We ran r2SCAN+rVV10 on the (111) surface of Y2O2(CO3) (space group Cmcm) and found that its ionisation energy I at the semilocal level is 6.16 eV and its semilocal electron affinity χ = E_vac − EC is 1.38 eV. We ran r2SCAN+rVV10 on a Li2(NH3)2AsH(001) slab (space group C2, monoclinic) and found that its ionisation energy I at the semilocal level is 2.88 eV and its semilocal electron affinity χ = E_vac − EC is 0.73 eV. We ran r2SCAN+rVV10 on a TlAlO3(121) slab (space group Pnma, orthorhombic) and found that its ionisation energy I at the semilocal level is 6.78 eV and its semilocal electron affinity χ = E_vac − EC is 5.52 eV. When a BaSrAl2Ge2N6(110) slab (space group Pmc21, orthorhombic) (atoms: as cut) is calculated with r2SCAN, the ionisation energy I at the semilocal level is 3.65 eV and the semilocal electron affinity χ = E_vac − EC is 1.07 eV. When the (001) surface of WMoS4 (space group Pnma) (against: TiO2) is calculated with r2SCAN+rVV10, the ionisation energy I at the semilocal level is 5.39 eV and the semilocal electron affinity χ = E_vac − EC is 4.32 eV. When the (010) surface of RbCuTiO3 (space group Cmcm) is calculated with r2SCAN+rVV10, the ionisation energy I at the semilocal level is 2.44 eV and the semilocal electron affinity χ = E_vac − EC is 0.93 eV. We ran r2SCAN on a pyrochlore scandium pyrogermanate(110) slab (against: GaAs) and found that its ionisation energy I at the semilocal level is 7.20 eV and its semilocal electron affinity χ = E_vac − EC is 2.94 eV. We ran r2SCAN+rVV10 on a Cs2CaGeTe2Se2(010) slab (space group Fmm2, orthorhombic) and found that its ionisation energy I at the semilocal level is 3.64 eV and its semilocal electron affinity χ = E_vac − EC is 2.18 eV. When the (11-20) surface of rhombohedral CsGeBr3 (space group R3m) (against: TiO2) is calculated with r2SCAN+rVV10 (remark: about 0.3 eV less on a face of like energy), the ionisation energy I at the semilocal level is 4.90 eV and the semilocal electron affinity χ = E_vac − EC is 3.82 eV. We ran r2SCAN+rVV10 on a lead tellurate(100) slab (space group C2/c, monoclinic) and found that its ionisation energy I at the semilocal level is 5.49 eV and its semilocal electron affinity χ = E_vac − EC is 3.02 eV. When a Rb2LiGaAs2(010) slab (space group Ibam, orthorhombic) is calculated with r2SCAN+rVV10, the ionisation energy I at the semilocal level is 1.69 eV and the semilocal electron affinity χ = E_vac − EC is 0.19 eV. When the (100) surface of Pb3HfO8 (space group P2) is calculated with r2SCAN+rVV10, the ionisation energy I at the semilocal level is 6.40 eV and the semilocal electron affinity χ = E_vac − EC is 5.44 eV. We ran r2SCAN+rVV10 on the (001) surface of CuAlTe2 (space group P-4m2) and found that its ionisation energy I at the semilocal level is 4.58 eV and its semilocal electron affinity χ = E_vac − EC is 3.43 eV. When the (0001) surface of Bi2Ni(TeO6)(SeO4)2 (space group P-31c) is calculated with r2SCAN+rVV10, the ionisation energy I at the semilocal level is 9.42 eV and the semilocal electron affinity χ = E_vac − EC is 8.50 eV. When a Cs2Rb6K6Si4Te3F24(0001) slab (space group R-3m, rhombohedral) is calculated with r2SCAN, the ionisation energy I at the semilocal level is 2.62 eV and the semilocal electron affinity χ = E_vac − EC is 0.06 eV. When a Mg10ZnO10(OH)F(0001) slab (space group R-3m, rhombohedral) (against: CdTe) is calculated with r2SCAN+rVV10, the ionisation energy I at the semilocal level is 7.60 eV and the semilocal electron affinity χ = E_vac − EC is 3.76 eV.